Calculated properties

formula & symmetry & case & method & remark & result \\
\hline
diamond cubic Si & - & germanium–tellurium complex (Ge$_\text{Si}$–Te$_\text{Si}$), S = 1/2 center, net charge +1, symmetry ~C3v & DD-PBE0 on HSE06 geometries & probably depends on the cell's size; sensitive to the k-mesh & net unpaired spin on all germanium atoms combined 0.08 electrons; net unpaired spin on all silicon atoms combined 0.90 electrons; net unpaired spin on all tellurium atoms combined 0.02 electrons \\
the aqueous cleavage of the Ge-Si bond of GeH2F-SiH3 (a cluster model of SiGe) by HF2⁻ & - & 3 further explicit waters, etchant at 1 mol/L, associative path & r2SCAN-D4/SMD//B3LYP-D4 & this method missed its lab check; no saddle was found, so a constrained structure stands in for it & activation free energy ΔG‡ from the isolated reactants to TS1 at 25 °C (H transfer with formation of the Ge-F bond) 29.2 kJ mol⁻¹; Gibbs energy of the Ge–Si cleavage transition state (TS2) at 25 °C measured from the reactants at infinite separation 146.5 kJ mol⁻¹ \\
wurtzite ZnO & - & indium–hydrogen complex (In$_\text{Zn}$–H$_\text{i}$), total spin moment of 1 μB in the +1 charge state and 0 μB in the 0 charge state, with a metastable structure in the +1 charge state & HISS & one charge is never the lowest (negative U); the pair isn't bound at some charges; such values missed their lab check & emission bandwidth at 0 K for hole capture by a center of charge 0 0.43 eV \\
trigonal Nb$_{2}$N & P$\bar{3}$1m & fluorine in an interstitial position, energetically preferred site, F with 4 Nb and 3 N neighbors & r2SCAN & - & Bader charge on F -0.83 e; volume of the F atom's Bader basin 7.8 Å3 \\
gas-phase protolysis Pt(CH3)3Cp + CH3SH → Pt(CH3S)(CH3)2Cp + CH4 & - & - & ωB97X-D3(BJ) & - & length of the newly formed Pt–S bond in the first product 2.30 angstrom; BO_Mayer(Pt–S) of the new bond in product 1 0.92; net atomic charge of Pt in the first product by Hirshfeld partitioning 0.47 e; newly formed H–C bond distance in product 2 1.10 angstrom; Mayer bond order (MBO) of the newly formed H–C bond in the second product 1.00 \\
wurtzite GaN & - & calcium–phosphorus complex (Ca$_\text{Ga}$–P$_\text{N}$), charge 0, spin 1/2, about C3v symmetry, nucleus: Ga with 3 N at 1.91 to 1.95 Å and 1 P at 2.23 Å, 2.23 Å from the atom with the most spin, mean of 3 alike & DD-PBE0 on HSE06 geometries & the isotropic part lacks core polarization & gallium-69 contact hyperfine constant -51.8 MHz; anisotropic part (A∥ − a$_{iso}$)/2 of the ⁶⁹Ga hyperfine interaction 1.54 MHz \\
a shorted capacitor of wurtzite Al0.67Sc0.33N (0001) between Ru(0001) electrodes & - & 10 cation planes thick, ordered alloy with zigzag chains of the rarer cation, hcp Ru strained to fit the film, abrupt single-domain model, at the interface that the polarization points toward & r2SCAN+rVV10 & not checked against measurements & number of contacts per unit area between film Al and electrode Ru atoms 15.7 per nm²; d$_{min}$(Al_film–Ru_electrode) 2.60 angstrom; mean interfacial bond length between film Al and electrode Ru 2.86 angstrom; number of contacts per unit area between film Sc and electrode Ru atoms 14.5 per nm²; d$_{min}$(Sc_film–Ru_electrode) 2.77 angstrom; mean interfacial bond length between film Sc and electrode Ru 3.24 angstrom \\
glassy Ga$_{2}$O$_{3}$ & - & O atom (bonded to 3 Ga at 1.83 to 1.96 Å), melt-quench model no. 7, without defects & LAK on r2SCAN geometries & such values missed their lab check; a learned potential made the glass & ¹⁷O quadrupolar coupling constant C_Q 5.84 MHz \\
Ta & Im-3m & Ni on Ta's site at the 1/2⟨111⟩ edge dislocation, Burgers vector 1/2⟨111⟩, line along ⟨112⟩, glide plane (110), one defect per 8.0 Å of line & RPBE on PBEsol geometries & the same calculation in r2SCAN missed its lab check & binding energy to the dislocation (positive = attractive) 0.81 eV \\
gaseous Cr(CO)4(PMe3)⁺ & - & quartet, cation of: tetracarbonyl(trimethylphosphine)chromium & r2SCAN-D4//ωB97X-D3(BJ) & a ground state's spin is unsure & electronic energy difference E(doublet) − E(quartet) -0.20 eV \\
clean InAs(110) surface & - & surface In atom (bonded to 3 As, and to C of the adsorbate; 0.1 Å below the adsorbate-free surface's top heavy atom) beside the adsorbed product of the step InMe3 → InMe2* + Me*, surface concentration Γ = 0.64 nm⁻² & PBEsol ΔSCF on r2SCAN+rVV10 geometries & its lab check passed, but had no case like this; the product may have lower forms & indium 3d5/2 core-electron binding energy shift (ΔCEBE) from the same level in the substrate -0.29 eV \\
cubic Y$_{2}$O$_{3}$ & Ia$\bar{3}$ & germanium–hafnium complex (Ge$_\text{Y}$–Hf$_\text{Y}$), charge -2, on the Y site with 6 O at 2.28 Å and the Y site with 6 O at 2.25 to 2.33 Å, atom: Hf with 6 O at 1.97 to 2.22 Å, part of the defect & r2SCAN ΔSCF & such values missed their lab check, which had only other elements; the frozen core may make Hf's shifts 10 to 20% too large & initial-state contribution to the Hf 4f core-level shift relative to substitutional Hf on the Y site in charge state +1 -1.20 eV \\
rhombohedral BaTiO$_{3}$ & R3m & nitrogen substitutional on oxygen & r2SCAN & - & nearest-neighbour N–O distance, charge state +5 1.26 angstrom; magnitude of the N displacement from its lattice site for defect charge +5 1.09 angstrom; nearest-neighbour N–O distance, charge state +4 1.33 angstrom; magnitude of the N displacement from its lattice site for defect charge +4 1.57 angstrom; nearest-neighbour N–O distance, charge state +3 1.42 angstrom; magnitude of the N displacement from its lattice site for defect charge +3 1.46 angstrom \\
hydroxylated α-cristobalite SiO$_{2}$(101) (single silanols, 4.9 OH/nm²) & - & Al atom (in AlCl; bonded to Cl, and to 3 O of the surface) of the adsorbed product of the step O-H* + O-AlCl2* → (O)2AlCl* + HCl (earlier: AlCl3 monomer binds at O-H and loses Cl as HCl), surface concentration Γ = 0.61 nm⁻² & r2SCAN on r2SCAN+rVV10 geometries & the product may have lower forms & Bader atomic charge q(Al) in the electronic ground state 2.47 e; Al Bader charge (core-hole state, incl. hole charge) 2.88 e; adsorbate Bader electron gain in the core-hole state (overstates charge transfer) 0.37 \\
hydroxylated monoclinic HfO$_{2}$($\bar{1}$11) surface (2.3 terminal OH/nm², 2.3 bridging OH/nm²) & - & surface Hf atom (bonded to 6 O, and to N of the adsorbate; 1.5 Å below the adsorbate-free surface's top heavy atom; one of 2 alike) beside the adsorbed product of the step O-H* + Ta(NtBu)(NEt2)3 → O-Ta(NtBu)(NEt2)2* + HNEt2, surface concentration Γ = 0.76 nm⁻² & r2SCAN ΔSCF on r2SCAN+rVV10 geometries & its lab check passed, but had no case like this; the product may have lower forms; less sure for a transition metal in a compound & hafnium 4f7/2 core-electron binding energy shift (ΔCEBE) from the same level in the substrate -0.13 eV; initial-state part of BE(Hf 4f7/2) − BE(substrate Hf 4f7/2) -0.07 eV; Hf 4f7/2 final-state shift vs. the substrate line -0.06 eV \\
step Al(C$_{2}$H$_{5}$)$_{3}$* + CuI* → Al(C$_{2}$H$_{5}$)$_{3}$I* + Cu* on θ-CuAl$_{2}$(101) terminated by Al/Cu & - & - & harmonic transition-state theory on RPBE//rev-vdW-DF2 & only an estimate, as no saddle converged & log10 k$_{fwd}$ (s⁻¹ per site, unit coverages) at 200 °C -1.7; log10 k$_{fwd}$ (s⁻¹ per site, unit coverages) at 300 °C 0.6; log10 k$_{fwd}$ (s⁻¹ per site, unit coverages) at 400 °C 2.2; base-10 logarithm of the per-site reverse rate constant in s⁻¹ at 300 °C and unit coverages 1.1 \\